Calculated properties

We ran PBE+D3(BJ) on TiAsCl (P3m1, No. 156) (under biaxial strain of +3% in the (0001) plane, other dimensions fixed) and found that its lowest optical-branch frequency at the BZ center (negative for an imaginary mode) is 130.2 cm^-1. We ran r2SCAN+D3(BJ)-ATM on LuNaSSe (I41md) and found that its lowest optical-branch frequency at the BZ center (negative for an imaginary mode) is 62.50 cm^-1, its mean electronic dielectric constant ε∞ is 5.611 and its long-wavelength refractive index n∞ averaged over polarisation directions is 2.369. We ran MACE-MPA-0 (machine-learned potential) on CsI (Fm-3m, No. 225) ((001) in-plane biaxial strain of +1.5%) and found that its lowest optical-branch frequency at the BZ center (negative for an imaginary mode) is 56.89 cm^-1. When CaHBr (P4/nmm, No. 129) ((001) in-plane biaxial strain of +1%) is calculated with revPBE+D3(BJ) (remark: doubtful: it relaxed to a cell whose proportions differ from the given one's by over 8%), the lowest optical-branch frequency at the BZ center (negative for an imaginary mode) is 104.9 cm^-1. We ran DFT (r2SCAN) on ordered Hg0.5Zn0.5S (P63mc, No. 186) and found that its lowest optical-branch frequency at the BZ center (negative for an imaginary mode) is 23.43 cm^-1. When LiAgTa2O6 (R3, No. 146) is calculated with MACE-MPA-0 (machine-learned potential), the lowest optical-branch frequency at the BZ center (negative for an imaginary mode) is 62.82 cm^-1. We ran MACE-MPA-0 (machine-learned potential) on W3CrO12 (Pmmm) and found that its lowest optical-branch frequency at the BZ center (negative for an imaginary mode) is -464.6 cm^-1. We ran MACE-MPA-0+D3(BJ) (machine-learned potential) on ordered AgTa0.5Nb0.5O3 (R-3, No. 148) and found that its lowest optical-branch frequency at the BZ center (negative for an imaginary mode) is -93.84 cm^-1. When ordered InSe0.25S0.75 (P3m1, No. 156) is calculated with PET-OMat-S+D3(BJ) (machine-learned potential), the lowest optical-branch frequency at the BZ center (negative for an imaginary mode) is 20.00 cm^-1. We ran DFT (LDA) on LaH2F (P6/mmm, No. 191) (remark: doubtful) and found that its lowest optical-branch frequency at the BZ center (negative for an imaginary mode) is 46.56 cm^-1. We ran MACE-MPA-0 (machine-learned potential) on Ga2AlPAs2 (P3m1) and found that its lowest optical-branch frequency at the BZ center (negative for an imaginary mode) is 57.83 cm^-1. We ran SevenNet-0 (machine-learned potential) on Gd3TiC (Pm-3m, No. 221) and found that its lowest optical-branch frequency at the BZ center (negative for an imaginary mode) is 70.78 cm^-1. We ran DFT-PBEsol on a free-standing 2D crystal of ZrTe2 (in-plane εxx = εyy = +0.75%) and found that its lowest optical-branch frequency at the BZ center (negative for an imaginary mode) is 97.22 cm^-1. We ran DFT-PBE on CaCuO2 (P4/mmm) and found that its lowest optical-branch frequency at the BZ center (negative for an imaginary mode) is 76.94 cm^-1. We ran Vashishta (force field) on beta-tridymite SiO2 (P63/mmc) (+0.8% uniaxial strain along [0001]) and found that its lowest optical-branch frequency at the BZ center (negative for an imaginary mode) is -149.1 cm^-1. When Ga3AlN3Sb (Pmm2, No. 25) is calculated with PET-MAD-S 1.6 (machine-learned potential) (remark: doubtful: it relaxed to a cell whose proportions differ from the given one's by over 8%), the lowest optical-branch frequency at the BZ center (negative for an imaginary mode) is 46.66 cm^-1.